Calculated properties

With LDA, we obtain for anatase TiO2 co-doped with 1 Y and 1 V on Ti sites per 8 formula units (lowest arrangement found, stress-free, space group Cmm2, the ideal anatase cell's axes a ≤ b) (remark: the same calculation in r2SCAN+rVV10 missed its lab check; functionals give different space groups; the cell is polar, so this may be a frozen ferroelectric's response) a soft-mode frequency along a of 65 cm-1, a soft-mode frequency along b of 243 cm-1, a soft-mode frequency along c of 188 cm-1, a soft-mode share of the ionic permittivity along a of 0.42, a soft-mode share of the ionic permittivity along b of 0.43 and a soft-mode share of the ionic permittivity along c of 0.26.
With PW6B95-D3(BJ)//ωB97X-D3(BJ) (ωB97X-V for some structures), we obtain for the gas-phase oxidative addition MoCp(CO)(NO) + SiH2Cl2 → Mo(SiH2Cl)CpCl(CO)(NO) (remark: the same calculation in ωB97M-V missed its lab check on transition metals' reaction enthalpies) a reaction enthalpy at 298 K of -117.9 kJ/mol.